MnPdSi in P6̄2m | r2SCAN meta-GGA | magnetization M: 1.14 μ_B/atom